r²SCAN+rVV10 gives a gain peak (mostly the O-H stretch of hydrogen-bonded OH bonded to Si) in the infrared difference spectrum (after less before, reacting groups only, field normal to the surface, 20 cm-1 line width) of the step O-MoOCl3* + NH3 → O-MoOCl2(NH2)* + HCl (earlier: MoOCl4 binds at O-H and loses Cl as HCl) on (101) surface of α-cristobalite SiO2 with 4.9 Q³ silanols/nm² (1.6 nm² cell) (remark: such values missed their lab check in r2SCAN+rVV10; the product may have lower forms) an ω_harm of 3461 1/cm.

DD-PBE0 on HSE06 geometries predicts that Ga-site Sb in monoclinic Ga2O3 (charge +1, spin 1/2, on the Ga site with 6 O at a mean 2.00 Å, about Cs symmetry, nucleus: O with 2 Ga at 1.85 Å and 1 Sb at 2.07 Å, 2.07 Å from the atom with the most spin) (remark: this charge is never the stable one) has an isotropic ¹⁷O HFCC of -161 MHz, an anisotropic part b of the ¹⁷O hyperfine interaction (A∥ = a_iso + 2b) of -14.3 MHz, a CQ(¹⁷O) of 6.81 MHz and an integrated spin magnetization in the atom's Voronoi volume of 0.099 electrons.

r²SCAN on HSE06 geometries predicts that Hf-site Ba complexed with an interstitial Cu atom in monoclinic HfO2 (charge 0, spin 1/2, about C1 symmetry, nucleus: Hf with 7 O at 2.06 to 2.22 Å and 1 Cu at 2.55 Å, 2.55 Å from the atom with the most spin) (remark: hardly checked against measurements for such a metal; the isotropic part lacks core polarization) has an isotropic component of the ¹⁷⁷Hf hyperfine tensor of -6.15 MHz and a ¹⁷⁷Hf anisotropic hyperfine parameter b (A∥ = a + 2b) of -0.31 MHz.

DD-PBE0 on HSE06 geometries gives Al on Si's site next to a vacancy of O in HfSiO4 (I41/amd) (charge 0, spin 1/2, about Cs symmetry, nucleus: O with 1 Al at 1.72 Å and 2 Hf at 2.04 to 2.20 Å, 1.72 Å from the atom with the most spin, mean of 2 alike) an isotropic ¹⁷O HFCC of -14.6 MHz, an anisotropic part b of the ¹⁷O hyperfine interaction (A∥ = a_iso + 2b) of -3.80 MHz, a CQ(¹⁷O) of 1.65 MHz and an integrated spin magnetization in the atom's Voronoi volume of 0.023 electrons.

PBEsol on r²SCAN geometries predicts that Mo-site Ir in MoN (Pnma) (rich limits set by the pure elements or spontaneous vacancies, ignoring other compounds) (remark: not checked against measurements; the perfect host can distort, which makes this less sure) has a defect formation energy of dissolved Ir, Mo-rich chemical potentials, bulk Ir reference of 3.30 eV and a defect formation energy of dissolved Ir, N-rich chemical potentials, bulk Ir reference of 2.23 eV.

RPBE//r²SCAN+rVV10 gives the reaction Co(C2H5)* + Cl* + C2H6(g) → Co(C2H5)2* + HCl(g) at the added Co atom (originally bonded to 4 Cl) on CoCl2(10-14) with an extra CoCl2 formula unit (1.49 nm² cell) (remark: not checked against measurements; another spin state is close in energy; its electronic state is in doubt) a ΔE_uptake of the ligand of 1.73 eV.

optB86b-vdW on r²SCAN geometries gives vacancy-assisted Sc migration in Ni3Si (Pm-3m) (starting from Sc on Ni's site and a vacancy of Ni, whose lowest pair has Sc moved to Si's site, rich limits set by the pure elements or spontaneous vacancies, ignoring other compounds) (remark: the same calculation in r2SCAN missed its lab check; an upper bound; diffusion in real samples may be far faster) a diffusion activation energy at the equilibrium vacancy concentration under Ni-rich conditions of 2.28 eV and a diffusion activation energy at the equilibrium vacancy concentration under Si-rich conditions of 1.68 eV.

HISS predicts that O_i near the interface between amorphous Al2O3 and β-Ga2O3(-201) (0.7 Å into the β-Ga2O3 from interface 1, bonded to 3 Ga at charge +1, bonded to 3 Ga at charge -2) (remark: one site in one model; a metastable level in HSE06; not converged with the cell's size; its depth differs with its charge; the same calculation in HSE06 missed its lab check) has a defect transition energy (-1/-2) measured upward from the top of the β-Ga2O3 valence band of 3.45 eV.

HISS predicts that an N vacancy with added OH near the interface of Si3N4 on the polar faces of GaN (1.4 Å into the GaN from interface 1, the Ga face, (0001), of GaN against Si3N4) (remark: one site in one model; the passivant doesn't stay bonded at the defect; includes a wider rearrangement of the stack; not checked against measurements) has an OH binding energy (positive = bound) vs. the free radical, charge state +2 before and after of 6.00 eV, an OH binding energy (positive = bound) vs. the free radical, charge state +1 before and after of 3.40 eV, a binding energy (positive if bound) relative to a free OH radical, Fermi level at the VBM of GaN of 5.05 eV and a binding energy (positive if bound) relative to a free OH radical, Fermi level at mid-gap of GaN of 4.75 eV.

PW6B95-D3(BJ)//ωB97X-D3(BJ) predicts that the bimolecular gas-phase exchange AlH(CH3)2 + SiCl(CH3)3 → AlH(CH3)Cl + Si(CH3)4 (remark: not checked against measurements) has a ΔHr(T = 298 K) of -55.1 kJ mol⁻¹.

CCSD(T)//ωB97X-D3(BJ) predicts that the gas-phase ligand exchange Ti(CH3)3F + Al(CH3)3 → Ti(CH3)4 + Al(CH3)2F (remark: not checked against measurements) has a ΔHr(T = 298 K) of 26.7 kJ mol⁻¹.

HSE06 hybrid DFT predicts that V_Ga near the interface of pseudomorphic Al0.25Ga0.75N on GaN(0001) (4.2 Å into the GaN from interface 2, the N face, (000-1), of GaN against Al0.25Ga0.75N, at a site bonded to 4 N) (remark: one site in one model; a metastable level; the defect moves or rebonds away from this site; includes a wider rearrangement of the stack; this method missed its lab check) has a +3/+2 CTL relative to the GaN VBM of 0.90 eV, a (+3/+2) charge transition level below the CBM of GaN of 2.31 eV, a +3/+2 CTL relative to the Al0.25Ga0.75N VBM of 1.07 eV and a (+3/+2) charge transition level below the CBM of Al0.25Ga0.75N of 2.64 eV.

RPBE//r²SCAN+rVV10 predicts that the ligand transfer F* + Hhfac → hfac* + HF, which hands hfac to a top Al atom (originally bonded to 5 F) on alpha-AlF3(11-20) (1.39 nm² cell) (remark: not checked against measurements; includes a rearrangement after desorption) has a ΔE_des of the gaseous product of -0.64 eV.

r²SCAN ΔSCF on r²SCAN+rVV10 geometries predicts that a Cl atom (bonded to Zr of the surface) of reacted MoO2Cl2 (split into ClMoO2 (on O and Zr) and Cl (on Zr)) on bare, unpassivated (001) surface of the monoclinic polymorph of ZrO2 (coverage 0.93 per nm²) (remark: not checked against measurements; the surface is metastable, as it has a lower form; other products may be lower) has an EB(Cl 2p3/2) − EB(Cl 2p3/2, Cl bonded to Mo in MoO2Cl2 gas) of -3.33 eV, an initial-state component of the Cl 2p3/2 binding energy shift with respect to Cl bound to Mo in gaseous MoO2Cl2 of -2.09 eV and a final-state contribution to the Cl 2p3/2 core-level shift relative to Cl bonded to Mo in gas-phase MoO2Cl2 of -1.24 eV.

RPBE predicts that S interface diffusion at the Ru(0001) ∥ TiN(111) CSL interface (N termination) (matched at 16:13 surface cells, rotated by 13.9°, TiN strained by 0.3% and 0.3%) (remark: the same calculation in r2SCAN missed its lab check; an idealized interface) has a migration energy of the S–vacancy pair on Ru sites along [2-1-10] of 1.80 eV and a migration energy of the S–vacancy pair on Ru sites along [01-10] of 1.80 eV.

HSE06 ΔSCF on r²SCAN+rVV10 geometries predicts that a Si atom (bonded to 4 F, and to O of the surface) of intact adsorbed SiF4 on hydroxylated anatase TiO2(001) slab with 4.7 terminally bound OH per nm² of surface (coverage 0.78 per nm²) (remark: its lab check passed, but had no case like this; the real surface's full reconstruction is left out) has a Si 2p3/2 BE (vs. E_vac of the adsorbate-free surface, one-point calibration to experiment) of 109.51 eV.